Calculated properties

According to HSE06, tetragonal perovskite NbKO3 has a X-point cost of antiphase displacements of neighbouring chains from HSE06 of 1.47 eV/Å², a X-point cost of antiphase displacements within a chain from HSE06 of 46.5 eV/Å² and a lowest tilt-mode force constant (HSE06) of 1.61 eV/Å² for each anion that moves.